First-principles data

crystal  system  method  remark  result
bare Ru(0001) surface  reaction RuO4 → RuO3* + O* at a full inhibitor layer of butyltrihydroxysilane (bound by Si(nBu)(OH)3 → SiC4H11O3* + ½ H2; 5.1 per nm²), 1.57 nm² periodic slab, gas held at 10 Pa  transition-state theory on rev-vdW-DF2//r2SCAN+rVV10  not checked against measurements; from a constrained structure, not a true saddle; other bonds change too; the adsorbed precursor is ionized, so this holds only at about one per cell; with estimated vibrations  log10(net TOF / s⁻¹) at 150 °C, without competing reactions 4.3; log10(net TOF / s⁻¹) at 250 °C, without competing reactions 4.3; log10(net TOF / s⁻¹) at 350 °C, without competing reactions 4.2
bare Cu(111)  reaction Ru(tmm)(CO)3 → Ru(tmm)(CO)2* + CO* (Ru(tmm)(CO)3 = tricarbonyl(trimethylenemethane)ruthenium) at a full inhibitor layer of HCOOH (bound by HCOOH → CHO2* + ½ H2; 6.7 per nm²), 1.48 nm² cell  rev-vdW-DF2//r2SCAN+rVV10  not checked against measurements; the inhibitors move aside, over an unknown barrier  adsorbed-product state energy with respect to the isolated reactants 0.96 eV
amorphous MoO3 with 4.1 OH per nm² (a model of molybdenum's native oxide)  reaction O-H* + MoO2Cl2 → O-MoO2Cl* + HCl at a full inhibitor layer of pyridine (bound by pyridine → C5H4N* + H*; 2.0 per nm²), 1.46 nm² cell  rev-vdW-DF2//r2SCAN+rVV10  not checked against measurements; a structure isn't fully relaxed; its electronic state is in doubt; one patch of a glass that a learned potential made  ΔE, separated reactants → separated products -0.52 eV
amorphous HfO2 with 6.7×10¹⁴ OH/cm²  reaction O-[C3H9Si]* + InMe3 → O-InMe2* + [C3H9Si]Me (InMe3 = trimethylindium) at a full inhibitor layer of (dimethylamino)trimethylsilane (bound by SiMe3(NMe2) + H* → SiC3H9* + C2H7N; 2.5 per nm²), less one molecule per cell,, 1.19 nm² of surface per supercell  r2SCAN+rVV10  not checked against measurements; one patch of a glass that a learned potential made  saddle-point energy relative to the isolated reactants 1.15 eV; activation barrier from the adsorbed state 2.40 eV; adsorbed-product state energy with respect to the isolated reactants -0.31 eV; ΔE, separated reactants → separated products 0.18 eV
(101) surface of α-cristobalite SiO2 with an areal chlorine density of 4.9 nm⁻²  reaction MoOCl4 → MoOCl3* + Cl* (opening one of the surface's Si-O bonds), 1.63 nm² periodic slab, gas held at 10 Pa  transition-state theory on rev-vdW-DF2//r2SCAN+rVV10  this method missed its lab check on sticking probabilities; a lower path may exist; the product can fall back, so it assumes a further step that takes 1 s; with estimated vibrations  log10(net TOF / s⁻¹) at 150 °C, without competing reactions -38.4; log10(net TOF / s⁻¹) at 250 °C, without competing reactions -31.3; log10(net TOF / s⁻¹) at 350 °C, without competing reactions -27.2; log10(net TOF / s⁻¹) at 450 °C, without competing reactions -25.2
bare W(110) surface  H2 adsorbed on a full inhibitor layer of methanethiol (bound by MeSH → CH3S* + ½ H2; 8.1 per nm²), 1.48 nm² of surface per supercell  transition-state theory on optB88-vdW//r2SCAN+rVV10  r2SCAN+rVV10 missed its lab check on layers' densities and losses  log10 of the rate constant for non-dissociative desorption in s⁻¹ at 250 °C 13.0; log10 of the rate constant for non-dissociative desorption in s⁻¹ at 350 °C 13.0; log10 of the rate constant for non-dissociative desorption in s⁻¹ at 450 °C 12.9
bare Co(0001) surface  trimethoxy(propyl)silane adsorbed, 1.47 nm² of surface per supercell  rev-vdW-DF2//r2SCAN+rVV10  this method missed its lab check on desorption  ΔE_ads for the molecularly adsorbed state (negative = stable) -1.16 eV
clean TiN(100)  Mo(CO)6 adsorbed on a full inhibitor layer of acetic acid (bound by AcOH → C2H3O2* + ½ H2; 5.6 per nm²), less one molecule per cell,, 1.78 nm² of surface per supercell  transition-state theory on rev-vdW-DF2//r2SCAN+rVV10  not checked against measurements; with estimated vibrations  log10 of the rate constant for non-dissociative desorption in s⁻¹ at 150 °C 11.8
β-Si3N4(0001) with 6.0 OH and 6.0 NH per nm², carrying the product of O-H* + Mo(PhEt)2 → O-Mo(PhEt)(PhEt·H)*  reaction Mo(PhEt)(PhEt·H)* + H2 → Mo(PhEt·H)(H2)* + PhEt (with the co-reactant's H-H bond parted), 1.50 nm² periodic slab, gas held at 10 Pa  transition-state theory on HSE06-D3(BJ)//r2SCAN+rVV10  not checked against measurements; a lower path may exist; from a constrained structure, not a true saddle; the adsorbed product is no minimum; the products lie above the transition state; the reference surface relaxed to a lower form; the slab has a lower form; the surface rearranged as it relaxed; with estimated vibrations  log10(net TOF / s⁻¹) at 150 °C, without competing reactions -8.1; log10(net TOF / s⁻¹) at 250 °C, without competing reactions -6.0; log10(net TOF / s⁻¹) at 350 °C, without competing reactions -4.6; log10(net TOF / s⁻¹) at 450 °C, without competing reactions -3.5
amorphous Al2O3 with 7.2 OH per nm²  reaction O-H* + MoCl5 → O-MoCl4* + HCl at a full inhibitor layer of 1,2-ethanedithiol (bound by ethanedithiol + OH* → C2H5S2* + H2O; 2.7 per nm²), 1.11 nm² cell  r2SCAN+rVV10  not checked against measurements; an unconfirmed saddle; one patch of a glass that a learned potential made; the slab has a lower form  saddle-point energy relative to the isolated reactants 0.51 eV; activation barrier from the adsorbed state 1.84 eV; ΔE‡ shift of the TS level by the inhibitor (inhibited − uninhibited, best site on each) 1.82 eV